Relaxed structures from a DFT study of In on As's site near the interface of HfO2 on In-terminated InAs(001)

They can include metastable forms and reference structures, such as a clean host or a free molecule. Learned potentials proposed many of the starting structures, and made any amorphous part.

A periodic cell (As79H4Hf84In97O190), relaxed in HSE06:
454
Lattice="12.2171 12.2171 0 -12.2171 12.2171 0 -0.5656 0.4822 28.2393" pbc="T T T"
O 0.913 12.943 0.039
O -11.309 12.963 0.038
In -0.236 14.97 0.24
In -6.362 15.507 0.165
In 5.888 15.521 0.23
In -0.147 2.769 0.258
In -3.616 6.888 0.418
In -2.931 11.804 0.426
In 9.313 11.929 0.434
In -3.677 19.092 0.405
In -9.344 12.343 0.746
In 2.745 6.535 0.768
In 2.86 12.327 0.763
In 2.602 18.773 0.862
As -1.669 20.324 1.539
As -1.566 7.956 1.624
As 1.222 4.636 1.746
As -4.857 4.915 1.74
As -4.922 17.12 1.663
As -4.873 10.752 1.798
As 7.333 10.876 1.755
As -1.852 13.715 1.797
As -7.745 8.011 1.879
As 4.521 8.034 1.868
As 10.392 13.847 1.857
As -7.629 13.9 1.929
As 4.522 13.942 1.946
As 1.041 16.858 1.883
As 1.315 10.69 2.057
As 1.315 22.935 2.059
In -3.346 15.473 3.075
In -0.316 6.231 3.221
In 8.954 9.386 3.249
In -0.401 18.776 3.191
In 2.921 3.239 3.263
In -3.201 9.264 3.272
In 2.836 15.445 3.331
In 8.861 15.517 3.275
In 5.891 6.34 3.369
In -6.228 12.325 3.442
In -0.216 12.336 3.4
In 5.947 12.376 3.439
In 12.008 12.377 3.391
In 5.863 18.555 3.384
In -9.305 9.311 3.537
In 2.906 9.272 3.524
As 1.374 1.725 4.827
As -1.77 4.731 4.836
As 1.287 7.669 4.846
As 7.479 7.868 4.833
As -4.711 13.938 4.843
In -1.704 16.74 4.836
As 4.372 4.781 4.857
As -4.746 7.808 4.869
As -1.77 10.814 4.887
As 10.447 10.865 4.883
As 1.38 13.85 4.881
As 7.456 13.951 4.9
As 4.331 16.995 4.871
As 1.288 19.942 4.899
As 4.453 10.837 4.97
As -7.776 10.865 4.997
In -0.172 3.231 6.347
In -6.251 15.475 6.334
In -3.082 18.736 6.343
In 2.833 6.242 6.421
In -3.267 6.258 6.391
In -0.191 9.272 6.352
In -3.237 12.382 6.41
In 2.884 12.352 6.419
In 8.972 12.403 6.425
In -9.329 12.455 6.403
In 5.873 15.456 6.388
In -0.164 21.592 6.378
In -6.244 9.309 6.457
In 5.984 9.326 6.453
In -0.117 15.308 6.506
In 2.802 18.432 6.461
As -4.647 17.036 7.777
As -1.672 1.697 7.901
As -1.719 7.768 7.909
As 4.424 7.762 7.903
As 1.381 10.757 7.895
As -10.814 10.863 7.899
As 4.359 13.932 7.939
As -7.803 13.992 7.91
As 7.395 16.987 7.917
As 4.379 19.996 7.915
As 1.296 4.754 7.96
As -4.723 10.836 7.982
As 7.502 10.847 7.992
As -1.657 13.783 7.989
As 1.333 16.927 8.036
As -1.628 20.109 8.002
In -3.183 15.465 9.321
In -3.221 3.254 9.356
In -6.325 12.388 9.397
In 5.887 12.378 9.413
In -6.236 18.479 9.403
In -0.166 24.556 9.403
In 2.866 3.259 9.462
In -0.206 6.311 9.499
In -9.321 9.315 9.461
In -3.206 9.253 9.499
In 2.916 9.27 9.461
In -0.152 12.218 9.457
In 2.881 15.442 9.533
In -0.17 18.518 9.526
In 5.878 18.499 9.481
In -3.196 21.532 9.552
As 7.468 13.935 10.824
As -4.739 13.951 10.798
As -10.908 13.905 10.916
As 1.298 13.853 10.933
As -1.797 4.801 10.97
As 4.367 4.843 10.975
As -4.796 7.768 11.04
As 1.351 7.824 11.047
As -1.564 10.651 11.031
As -7.775 10.823 10.969
As 4.443 10.798 10.973
As -1.786 17.01 10.967
As -4.771 19.982 11.032
As -1.532 22.96 11.016
As 4.339 17.044 11.056
As 1.359 20.065 11.06
In -3.244 12.28 12.173
In 8.974 12.292 12.206
In -6.21 15.518 12.314
In 6.02 15.517 12.348
In -0.266 3.213 12.383
In 2.849 12.329 12.398
In -9.377 12.353 12.383
In -0.266 15.409 12.381
In -3.28 6.279 12.616
In 2.834 6.334 12.622
In -6.255 9.338 12.595
In 5.969 9.321 12.593
In -3.265 18.49 12.614
In 2.812 18.564 12.657
In -0.002 9.313 12.79
In -0.001 21.567 12.777
As -7.712 13.897 13.667
As -1.972 13.91 13.733
As 4.508 13.885 13.678
As 10.249 13.932 13.744
As -4.503 10.824 13.911
As 7.72 10.807 13.918
As 1.266 4.614 14.011
As 1.255 16.821 14.014
As -4.861 16.904 14.126
As 7.362 16.911 14.149
As -1.636 7.655 14.191
As 4.314 7.947 14.183
As -7.906 7.961 14.191
As 1.519 11.032 14.245
As -10.697 11.056 14.241
As -1.628 19.885 14.182
In -6.221 12.362 15.125
In 6.005 12.354 15.13
In -9.124 15.387 15.226
In 3.093 15.386 15.227
In -0.388 0.427 15.307
In -0.387 12.636 15.304
In -0.676 5.543 15.519
In -3.675 14.945 15.492
In 8.542 14.95 15.506
In -0.681 17.762 15.515
In -6.611 18.297 15.492
In 5.6 18.306 15.494
In -2.83 9.49 15.653
In -2.821 21.699 15.667
In -8.981 9.728 15.95
In 3.239 9.719 15.949
O -1.152 10.799 16.033
O -1.149 23.022 16.037
O -2.112 4.136 16.122
O 3.928 4.901 16.063
O -2.118 16.353 16.113
O 3.924 17.122 16.059
O -7.068 10.824 16.225
O 5.153 10.817 16.226
O -5.534 13.912 16.44
O 6.689 13.909 16.444
O -9.512 13.944 16.595
O 2.696 13.943 16.593
O -0.152 1.975 16.796
O -0.159 14.187 16.792
H -3.984 9.31 16.916
H 8.238 9.313 16.929
O -2.81 13.938 17.188
O 9.413 13.936 17.194
O 1.572 9.267 17.308
O 1.573 21.492 17.308
O 5.628 6.332 17.639
O -1.301 8.348 17.593
O 5.623 18.552 17.64
O -1.303 20.571 17.593
O -0.424 5.374 17.689
O -3.779 6.536 17.657
Hf -0.275 10.104 17.73
O -0.429 17.594 17.686
O -3.778 18.759 17.658
Hf -0.274 22.329 17.733
Hf -1.502 3.227 17.828
O -8.091 9.063 17.809
O 4.127 9.062 17.808
Hf -1.507 15.446 17.822
Hf -10.762 13.911 18.027
Hf 1.448 13.907 18.025
Hf 3.872 5.3 18.069
Hf 3.868 17.518 18.068
Hf -6.538 10.369 18.179
Hf 5.679 10.37 18.181
O -11.424 11.947 18.306
O 0.791 11.943 18.301
Hf -6.373 14.038 18.274
Hf 5.844 14.042 18.276
O -7.514 15.587 18.314
O 4.698 15.588 18.308
Hf -1.976 6.721 18.501
O -4.683 11.401 18.52
O 7.535 11.399 18.525
O -7.303 12.294 18.495
O 4.914 12.296 18.494
O 2.28 16.149 18.55
Hf -1.976 18.942 18.501
O 2.285 3.929 18.551
O -2.101 10.9 18.606
O 10.118 10.905 18.612
O 2.297 6.546 18.689
O 2.293 18.766 18.688
Hf -3.138 12.718 18.796
Hf 9.077 12.72 18.803
Hf -5.132 6.813 18.991
O -5.302 8.891 18.978
O 6.911 8.89 18.988
Hf -5.132 19.031 18.993
O -2.469 4.589 19.144
Hf 2.574 8.685 19.08
O -2.472 16.805 19.14
Hf 2.574 20.903 19.081
O 0.113 3.092 19.201
O 0.109 15.31 19.197
O -4.66 14.248 19.265
O 7.557 14.252 19.268
Hf 0.774 5.166 19.436
Hf 0.771 17.383 19.436
O -2.187 14.341 19.64
O 10.031 14.342 19.646
O 0.464 9.613 19.67
Hf -3.581 9.966 19.716
Hf 8.638 9.967 19.719
O -9.604 13.53 19.673
O 2.608 13.531 19.67
O 0.464 21.833 19.673
O -9.318 10.599 19.758
O 2.897 10.599 19.757
O -3.202 7.783 19.858
O -3.2 20.003 19.862
O 4.357 5.136 20.045
O -0.465 6.856 19.977
O 4.352 17.353 20.043
O -0.468 19.074 19.978
O -4.981 5.084 20.077
O -4.977 17.301 20.08
O -7.895 7.931 20.194
O 4.326 7.928 20.187
O -6.88 10.461 20.24
O 5.334 10.466 20.239
Hf -8.732 15.447 20.223
Hf 3.479 15.449 20.221
Hf -3.75 15.724 20.315
Hf 8.465 15.73 20.318
Hf -11.004 11.495 20.4
Hf 1.211 11.495 20.398
O -7.161 14.115 20.421
O 5.051 14.12 20.419
Hf -7.984 12.134 20.456
Hf 4.229 12.138 20.454
O -0.488 12.529 20.586
O 11.732 12.527 20.593
O -3.216 11.849 20.731
O 9 11.851 20.738
O 2.14 4.908 20.986
O 2.136 17.127 20.985
Hf -0.687 2.381 21.106
O 1.827 7.859 21.102
Hf -0.689 14.598 21.104
O 1.826 20.077 21.103
O -2.007 9.536 21.232
O -2.003 21.756 21.236
Hf -0.069 8.419 21.262
Hf -0.069 20.636 21.263
O -0.296 4.538 21.393
Hf 3.455 6.52 21.413
O -0.298 16.756 21.393
Hf 3.451 18.736 21.415
O -5.352 7.315 21.466
Hf -6.618 8.914 21.505
Hf 5.606 8.915 21.495
O -5.347 19.532 21.466
O -4.557 9.771 21.693
O 7.664 9.772 21.693
O 1.211 2.525 21.84
O -9.582 12.179 21.815
O 2.631 12.183 21.814
O 1.208 14.744 21.84
O -6.426 12.35 21.906
O 5.789 12.356 21.903
O -2.503 3.249 21.983
O -3.35 5.862 22.041
Hf -3.356 7.962 22.006
O -5.254 15.515 22.022
O -2.501 15.466 21.98
O 6.961 15.519 22.024
Hf -3.351 20.182 22.012
Hf -1.656 11.512 22.08
Hf 10.563 11.515 22.087
O -3.347 18.085 22.05
O 0.383 10.448 22.161
O 0.387 22.661 22.169
Hf -5.326 5.316 22.33
O -8.492 15.125 22.265
O 3.717 15.13 22.264
Hf -5.324 17.532 22.321
O -7.227 17.84 22.517
O 4.986 17.84 22.516
O -1.373 7.454 22.645
Hf -6.711 14.183 22.591
Hf 5.499 14.189 22.59
O -1.067 1.176 22.704
O -1.066 13.39 22.701
O -1.367 19.679 22.658
Hf -1.668 5.101 22.805
O -8.01 8.063 22.788
O 4.217 8.066 22.775
Hf -1.669 17.314 22.81
Hf 1.405 4.471 22.873
Hf 1.405 16.687 22.876
O -6.65 10.107 23.238
O 5.574 10.111 23.228
Hf -5.082 11.406 23.163
Hf 7.134 11.418 23.16
Hf -9.898 13.675 23.217
Hf 2.313 13.678 23.22
O 2.719 5.89 23.306
O 2.715 18.111 23.308
O -3.195 12.241 23.419
O 9.022 12.248 23.424
O 0.07 5.634 23.823
O 0.068 17.846 23.827
O -3.63 8.057 23.964
O -1.382 10.616 24.046
Hf -2.39 14.156 23.994
Hf 9.819 14.169 23.987
O -3.621 20.289 23.973
O -1.148 3.522 24.129
O -8.135 13.275 24.088
O -5.52 13.286 24.081
O 4.079 13.281 24.084
O 6.694 13.295 24.077
O -1.149 15.732 24.133
O -1.379 22.847 24.053
O 1.876 3.168 24.309
O -5.359 5.349 24.341
O -11.211 12.644 24.339
O 1.003 12.645 24.34
O 1.867 15.387 24.316
O -5.355 17.564 24.336
Hf 4.507 6.163 24.425
Hf 0.716 10.6 24.376
Hf 4.503 18.371 24.427
Hf 0.717 22.815 24.374
Hf -7.968 9.252 24.568
Hf 4.253 9.265 24.554
O -2.398 5.748 24.677
O 0.373 8.594 24.7
O -9.481 10.585 24.706
O 2.736 10.591 24.696
O -2.396 17.963 24.681
O 0.372 20.815 24.728
Hf -1.638 7.834 24.792
Hf -1.638 20.055 24.808
O -3.838 15.237 24.898
O 8.371 15.248 24.895
O -4.485 10.527 24.958
O 7.73 10.544 24.963
O -6.473 7.817 25.061
O 5.748 7.825 25.054
O 3.178 7.663 25.26
O 3.177 19.866 25.306
O -8.094 16.785 25.437
O 4.121 16.761 25.408
O -1.586 13.156 25.527
O 10.632 13.17 25.518
Hf -2.624 11.191 25.639
Hf 9.587 11.214 25.642
Hf -0.651 4.823 25.712
Hf -4.748 8.572 25.723
Hf 7.467 8.587 25.719
Hf -0.645 17.033 25.712
Hf -3.972 4.877 25.886
Hf 6.985 14.052 25.948
Hf -3.979 17.095 25.874
O -2.551 9.12 26.022
Hf -8.319 12.254 25.995
Hf 3.893 12.261 25.993
Hf -5.216 14.03 25.95
O -2.54 21.363 26.035
Hf 1.334 7.381 26.103
O -7.201 10.43 26.069
O 5.013 10.44 26.06
Hf 1.327 19.597 26.139
O 1.355 5.353 26.174
O -0.697 6.831 26.239
O 1.358 17.565 26.174
Hf 2.517 3.682 26.274
O 0.249 11.118 26.326
Hf -11.875 13.235 26.284
Hf 0.345 13.226 26.297
Hf 2.529 15.896 26.284
O -0.7 19.04 26.25
O 0.249 23.348 26.327
O -9.797 13.671 26.462
O 2.419 13.682 26.458
O 0.256 3.137 26.572
O -4.142 6.753 26.63
O -4.006 12.683 26.638
O 8.212 12.727 26.64
O 0.246 15.354 26.596
O -4.139 18.979 26.613
O -6.941 13.466 26.677
O 5.271 13.466 26.678
O -2.194 4.352 26.963
O -5.329 15.853 26.954
O 6.888 15.863 26.975
O -2.197 16.564 26.967
H 2.88 6.709 27.419
H 2.757 18.87 27.532
O -2.122 11.131 27.642
O -5.316 8.894 27.662
O 6.889 8.91 27.653
O 10.091 11.211 27.652
O 0.998 8.45 27.754
O 0.954 20.684 27.783
O -8.725 11.505 27.862
O 3.489 11.515 27.861
O -8.89 16.251 27.991
O 3.38 16.287 27.974
In -0.376 10.039 28.189
In -7.062 10.1 28.222
In 5.163 10.128 28.216
In -0.379 22.316 28.176

A periodic cell (As79H4Hf84In97O190, charge -1, net moment 1 μB), relaxed in HSE06:
454
Lattice="12.2171 12.2171 0 -12.2171 12.2171 0 -0.5656 0.4822 28.2393" pbc="T T T"
O 1.016 12.931 0.047
O -11.242 12.955 0.057
In -6.356 15.518 0.182
In 5.906 15.488 0.234
In -0.023 2.719 0.329
In -3.606 6.883 0.415
In -2.878 11.859 0.426
In 9.33 11.908 0.441
In 0.018 14.89 0.355
In -3.647 19.101 0.394
In 2.767 6.536 0.76
In -9.314 12.298 0.809
In 2.91 12.268 0.829
In 2.778 18.744 0.76
As -1.602 20.242 1.549
As -1.557 7.953 1.623
As -4.839 4.901 1.735
As -4.914 17.144 1.663
As 1.261 4.641 1.776
As -4.833 10.801 1.789
As 7.379 10.819 1.775
As -1.804 13.778 1.798
As 1.274 16.842 1.776
As -7.687 8.031 1.883
As 4.53 8.038 1.87
As 10.419 13.833 1.851
As -7.611 13.898 1.947
As 4.588 13.898 1.96
As 1.303 10.667 2.078
As 1.318 22.889 2.066
In -3.287 15.568 3.106
In -0.34 18.531 3.103
In -0.308 6.233 3.23
In 2.948 3.231 3.297
In -3.187 9.286 3.263
In 9.008 9.302 3.264
In 2.92 15.424 3.339
In 8.885 15.505 3.271
In -6.319 6.336 3.388
In 5.91 6.359 3.388
In 12.014 12.341 3.399
In -0.214 12.351 3.41
In 2.916 9.262 3.538
In -6.192 12.345 3.469
In 6.005 12.331 3.456
In 2.911 21.48 3.555
As 1.379 1.702 4.829
As -1.757 4.723 4.839
As 4.388 4.786 4.874
As 1.293 7.665 4.861
As -4.721 7.82 4.868
As 7.476 7.862 4.879
As -1.766 10.828 4.896
As 10.459 10.831 4.89
As 1.413 13.853 4.864
As 7.486 13.939 4.908
As -4.68 13.979 4.852
In -1.737 16.886 4.924
As 4.369 16.999 4.885
As 1.268 19.873 4.852
As 4.455 10.839 4.979
As -7.766 10.854 4.981
In -0.163 3.213 6.349
In 2.839 6.237 6.438
In -3.253 6.261 6.39
In -0.184 9.284 6.355
In -9.339 12.41 6.407
In -3.229 12.41 6.42
In 2.889 12.361 6.417
In 8.985 12.372 6.432
In -0.104 15.356 6.423
In 5.897 15.448 6.392
In -6.258 15.467 6.368
In -3.218 18.586 6.423
In -0.188 21.497 6.365
In -6.236 9.313 6.455
In 5.977 9.322 6.458
In 2.798 18.437 6.45
As -1.664 1.679 7.903
As -1.71 7.773 7.912
As 4.405 7.774 7.925
As 1.371 10.782 7.9
As 4.365 13.938 7.942
As -7.829 13.964 7.912
As -4.79 17.028 7.921
As 7.413 16.986 7.919
As 4.388 19.992 7.909
As 1.377 23.024 7.879
As 1.293 4.744 7.966
As -4.717 10.844 7.98
As 7.497 10.839 8.005
As -1.644 13.839 7.962
As 1.332 16.931 8.029
As -1.704 20.065 7.988
In -3.204 15.467 9.331
In -3.211 3.244 9.355
In -0.175 12.256 9.44
In -6.33 12.382 9.399
In 5.887 12.378 9.415
In -0.165 24.521 9.397
In 2.853 3.24 9.468
In -0.204 6.311 9.502
In 5.889 6.264 9.491
In -9.324 9.3 9.455
In -3.204 9.26 9.496
In 2.897 9.287 9.464
In 2.877 15.455 9.524
In -0.196 18.525 9.5
In 5.884 18.498 9.475
In -3.195 21.518 9.558
As -4.747 13.938 10.809
As 7.468 13.937 10.827
As -10.921 13.882 10.916
As 1.296 13.863 10.93
As -1.795 4.798 10.971
As 4.303 4.823 11.034
As -4.792 7.77 11.037
As -1.565 10.667 11.023
As -7.781 10.812 10.967
As 4.437 10.804 10.979
As -1.793 17.012 10.968
As -1.543 22.954 11.027
As 1.342 7.829 11.055
As 4.342 17.047 11.054
As -4.793 19.989 11.05
As 1.347 20.057 11.053
In -3.253 12.273 12.182
In 8.97 12.292 12.21
In -6.217 15.512 12.319
In 6.02 15.521 12.346
In -0.27 3.203 12.381
In -9.379 12.343 12.383
In 2.841 12.337 12.395
In -0.273 15.414 12.376
In -3.281 6.279 12.614
In -6.259 9.334 12.592
In 5.96 9.329 12.604
In -3.276 18.491 12.611
In 2.805 18.564 12.648
In 2.797 6.336 12.654
In -0.013 9.325 12.785
In -0.004 21.563 12.774
As -7.718 13.888 13.671
As -1.977 13.912 13.733
As 4.505 13.889 13.675
As 10.242 13.933 13.75
As -4.507 10.815 13.919
As 7.714 10.814 13.926
As 1.245 4.604 14.024
As 1.25 16.823 14.013
As -4.867 16.902 14.129
As 7.361 16.913 14.15
As -1.641 7.658 14.192
As -7.913 7.96 14.188
As 4.301 7.951 14.19
As 1.513 11.039 14.245
As -10.701 11.052 14.243
As -1.635 19.885 14.181
In -6.222 12.361 15.127
In 5.998 12.361 15.131
In -9.129 15.383 15.224
In 3.088 15.388 15.222
In -0.39 0.429 15.307
In -0.392 12.64 15.303
In -0.692 5.543 15.521
In -3.679 14.946 15.492
In 8.535 14.949 15.51
In -0.686 17.764 15.511
In -6.62 18.297 15.487
In 5.596 18.308 15.49
In -2.833 9.487 15.661
In -2.824 21.701 15.666
In -8.983 9.73 15.948
In 3.233 9.723 15.949
O -1.158 10.803 16.036
O -1.153 23.025 16.037
O -2.128 4.139 16.131
O 3.92 4.9 16.058
O -2.122 16.354 16.114
O 3.921 17.123 16.056
O -7.07 10.825 16.227
O 5.147 10.823 16.226
O -5.536 13.912 16.442
O 6.686 13.915 16.447
O -9.519 13.943 16.595
O 2.691 13.946 16.591
O -0.157 1.98 16.796
O -0.163 14.192 16.793
H -3.983 9.315 16.93
H 8.239 9.317 16.933
O -2.813 13.94 17.191
O 9.41 13.935 17.197
O 1.568 9.272 17.309
O 1.57 21.494 17.307
O 5.622 6.333 17.634
O -1.305 8.354 17.593
O 5.62 18.553 17.637
O -1.304 20.574 17.59
O -0.429 5.378 17.69
O -3.782 6.54 17.656
Hf -0.278 10.111 17.731
O -0.431 17.596 17.684
O -3.78 18.761 17.652
Hf -0.276 22.333 17.732
Hf -1.508 3.229 17.831
O -8.094 9.067 17.807
O 4.122 9.068 17.808
Hf -1.511 15.449 17.822
Hf -10.767 13.915 18.027
Hf 1.445 13.914 18.024
Hf 3.865 5.3 18.065
Hf 3.863 17.518 18.063
Hf -6.541 10.373 18.18
Hf 5.675 10.373 18.179
O 0.786 11.949 18.303
O -11.429 11.95 18.304
Hf -6.376 14.042 18.276
Hf 5.842 14.045 18.279
O -7.521 15.588 18.307
O 4.694 15.588 18.304
O 2.278 3.931 18.549
Hf -1.979 6.725 18.501
O -4.685 11.403 18.524
O 7.532 11.402 18.526
O -7.306 12.298 18.495
O 4.911 12.299 18.493
O 2.276 16.15 18.546
Hf -1.977 18.944 18.497
O -2.102 10.907 18.61
O 10.116 10.908 18.612
O 2.292 6.549 18.688
O 2.291 18.768 18.686
Hf -3.142 12.723 18.801
Hf 9.075 12.722 18.806
Hf -5.137 6.814 18.989
O -5.309 8.892 18.985
O 6.907 8.892 18.985
Hf -5.135 19.031 18.986
O -2.47 4.594 19.147
Hf 2.57 8.689 19.081
O -2.472 16.811 19.139
Hf 2.571 20.907 19.08
O 0.109 3.096 19.202
O 0.105 15.315 19.198
O -4.663 14.252 19.268
O 7.555 14.255 19.27
Hf 0.769 5.17 19.437
Hf 0.767 17.386 19.436
O -2.189 2.129 19.648
O -2.19 14.346 19.642
O 0.46 9.619 19.67
Hf -3.582 9.969 19.717
Hf 8.635 9.968 19.717
O -9.61 13.532 19.672
O 2.605 13.534 19.669
O 0.461 21.837 19.671
O -9.322 10.602 19.757
O 2.894 10.603 19.757
O -3.203 7.788 19.857
O -3.201 20.006 19.855
O 4.35 5.136 20.037
O -0.467 6.861 19.975
O 4.349 17.353 20.036
O -0.467 19.079 19.973
O -4.984 5.084 20.07
O -4.983 17.301 20.067
O -7.896 7.933 20.187
O 4.321 7.932 20.185
O -6.886 10.466 20.238
O 5.329 10.468 20.237
Hf -8.739 15.451 20.224
Hf 3.475 15.452 20.22
Hf -3.752 15.731 20.317
Hf 8.465 15.733 20.321
Hf -11.006 11.5 20.4
Hf 1.209 11.501 20.399
O -7.167 14.12 20.419
O 5.049 14.122 20.416
Hf -7.987 12.139 20.456
Hf 4.227 12.14 20.454
O -0.489 12.534 20.591
O 11.73 12.532 20.592
O -3.218 11.853 20.736
O 8.998 11.852 20.74
O 2.135 4.911 20.984
O 2.133 17.127 20.982
Hf -0.688 2.387 21.108
O 1.825 7.866 21.101
Hf -0.692 14.606 21.107
O 1.825 20.082 21.1
O -2.007 9.541 21.234
O -2.005 21.758 21.235
Hf -0.072 8.425 21.262
Hf -0.071 20.641 21.263
O -0.297 4.545 21.395
Hf 3.45 6.522 21.409
O -0.298 16.764 21.396
Hf 3.449 18.738 21.407
O -5.351 7.314 21.461
Hf -6.614 8.915 21.496
Hf 5.605 8.916 21.492
O -5.349 19.531 21.458
O -4.557 9.771 21.689
O 7.662 9.772 21.684
O 1.211 2.529 21.84
O -9.586 12.184 21.816
O 2.63 12.189 21.813
O 1.206 14.747 21.842
O -6.423 12.355 21.9
O 5.794 12.357 21.896
O -2.5 3.253 21.984
O -3.35 5.862 22.036
Hf -3.356 7.962 22.006
O -5.256 15.518 22.017
O -2.501 15.473 21.98
O 6.963 15.52 22.02
O -3.351 18.082 22.039
Hf -3.353 20.179 22.005
Hf -1.656 11.518 22.085
Hf 10.564 11.519 22.087
O 0.384 10.449 22.161
O 0.387 22.664 22.164
Hf -5.328 5.317 22.326
O -8.495 15.127 22.265
O 3.719 15.129 22.261
Hf -5.33 17.534 22.319
O -7.237 17.833 22.497
O 4.982 17.833 22.498
O -1.373 7.456 22.643
Hf -6.714 14.185 22.591
Hf 5.502 14.187 22.587
O -1.37 19.675 22.646
O -1.067 1.181 22.704
O -1.076 13.399 22.702
Hf -1.67 5.104 22.81
O -7.994 8.058 22.778
O 4.222 8.062 22.773
Hf -1.672 17.319 22.814
Hf 1.402 4.479 22.877
Hf 1.399 16.698 22.878
O -6.649 10.111 23.227
O 5.576 10.111 23.224
Hf -5.082 11.413 23.163
Hf 7.138 11.418 23.157
Hf -9.902 13.68 23.223
Hf 2.315 13.685 23.223
O 2.719 5.894 23.303
O 2.714 18.116 23.297
O -3.193 12.242 23.427
O 9.025 12.252 23.422
O 0.066 5.637 23.833
O 0.065 17.848 23.841
O -3.631 8.066 23.962
O -1.378 10.62 24.049
Hf -2.389 14.16 24.007
Hf 9.827 14.168 23.997
O -3.626 20.3 23.961
O -1.15 3.525 24.136
O -8.133 13.278 24.079
O -5.524 13.283 24.079
O 4.089 13.278 24.07
O 6.696 13.29 24.074
O -1.158 15.739 24.142
O -1.374 22.855 24.052
O 1.867 3.173 24.308
O -5.385 5.364 24.331
O -11.221 12.644 24.337
O 0.993 12.643 24.327
O 1.865 15.395 24.311
O -5.4 17.584 24.324
Hf 4.527 6.158 24.415
Hf 0.722 10.594 24.373
Hf 4.518 18.38 24.41
Hf 0.72 22.813 24.375
Hf -7.963 9.26 24.561
Hf 4.254 9.262 24.553
O -2.405 5.759 24.667
O 0.375 8.59 24.696
O -9.476 10.596 24.7
O 2.741 10.596 24.689
O -2.409 17.98 24.662
O 0.368 20.81 24.706
Hf -1.638 7.833 24.792
Hf -1.642 20.052 24.799
O -3.859 15.246 24.875
O 8.364 15.251 24.88
O -4.486 10.534 24.959
O 7.734 10.552 24.96
O -6.473 7.827 25.064
O 5.746 7.831 25.055
O 3.179 7.66 25.256
O 3.171 19.876 25.255
O -8.103 16.788 25.43
O 4.112 16.779 25.398
O -1.571 13.152 25.527
O 10.644 13.167 25.524
Hf -2.622 11.196 25.64
Hf 9.595 11.213 25.646
Hf -0.673 4.817 25.731
Hf -4.747 8.58 25.724
Hf 7.465 8.594 25.714
Hf -0.682 17.028 25.741
Hf -3.971 4.878 25.889
Hf -5.216 14.036 25.948
Hf 6.997 14.046 25.944
Hf -3.979 17.097 25.884
O -2.548 9.126 26.023
Hf -8.318 12.256 25.994
Hf 3.903 12.263 25.985
O -2.538 21.364 26.027
Hf 1.337 7.368 26.095
O -7.197 10.429 26.068
O 5.02 10.437 26.055
Hf 1.331 19.582 26.103
O 1.342 5.341 26.191
O -0.701 6.832 26.24
O 1.341 17.552 26.208
O -0.706 19.046 26.245
Hf 2.52 3.679 26.272
O 0.272 11.116 26.327
Hf -11.859 13.217 26.294
Hf 0.37 13.217 26.283
Hf 2.537 15.901 26.275
O 0.263 23.334 26.332
O -9.795 13.675 26.423
O 2.432 13.687 26.399
O 0.237 3.124 26.59
O -4.148 6.759 26.624
O -3.991 12.698 26.635
O 8.224 12.723 26.645
O 0.227 15.332 26.597
O -4.149 18.991 26.598
O -6.937 13.461 26.671
O 5.281 13.464 26.673
O -2.235 4.375 26.939
O -2.26 16.603 26.924
O -5.341 15.853 26.951
O 6.89 15.855 26.968
H 2.891 6.698 27.411
H 2.899 18.923 27.406
O 6.906 8.921 27.649
O -2.1 11.147 27.64
O 10.115 11.206 27.65
O 1.007 8.441 27.745
O -5.298 8.903 27.666
O 1.005 20.654 27.753
O -8.709 11.512 27.865
O 3.505 11.513 27.854
O -8.885 16.235 27.988
O 3.403 16.252 27.966
In -0.365 10.031 28.186
In -7.027 10.124 28.227
In 5.183 10.128 28.216
In -0.38 22.255 28.178
